{"formula": "clean Cu(111) versus β-Si3N4(0001) with surface densities of 6.0 nm⁻² OH and 6.0 nm⁻² NH", "case": "initial uptake of dichlorobis(cyclopentadienyl)hafnium with no inhibitor, P_prec = 10 Pa", "xc": "transition-state theory on r2SCAN+rVV10 (no better than guessing on published processes)", "remark": "this method missed its lab check on sticking probabilities; first steps on ideal surfaces, not a film's selectivity; the limits are for a further step that takes 1 s or no time; the slab has a lower form; this approach missed its lab check on selectivity; uptake on Cu(111) may be too high; uptake on hydroxylated Si3N4 may be too low", "lower limit of log10 of the uptake rate on Cu(111) over that on hydroxylated Si3N4 (150 °C)": 3.0, "lower limit of log10 of the uptake rate on Cu(111) over that on hydroxylated Si3N4 (250 °C)": 0.5, "lower limit of log10 of the uptake rate on Cu(111) over that on hydroxylated Si3N4 (350 °C)": 0.4, "upper limit of log10 of the uptake rate on Cu(111) over that on hydroxylated Si3N4 (150 °C)": 6.1, "upper limit of log10 of the uptake rate on Cu(111) over that on hydroxylated Si3N4 (250 °C)": 5.9, "upper limit of log10 of the uptake rate on Cu(111) over that on hydroxylated Si3N4 (350 °C)": 5.5}